First-principles data

An O atom (bonded to 2 In and 1 Zn; to 2 In and 2 Zn without the defect; 3.78 Å from the defect) at an O vacancy holding two H (charge +2; as one H on metal and a hydroxyl; the missing O was bonded to 2 Ga and 1 Zn; nearest metals Ga at 1.8 Å, Zn at 1.9 Å, Ga at 2.4 Å, In at 2.8 Å and Zn at 3.6 Å) in amorphous phase of InGaZnO4 (270 K/ps quench) was studied in r2SCAN (remark: not checked against measurements; a learned potential made the glass; includes a lasting rearrangement of the glass; without the cell's charged background, about 0.2 eV higher per unit of positive charge; with the core hole its sign may differ), where its initial-state O 1s binding-energy shift (relative to its element's mean in the defect-free film) equals -0.29 eV and its initial-state O 1s binding-energy shift (relative to the same atom without the defect) equals -0.24 eV.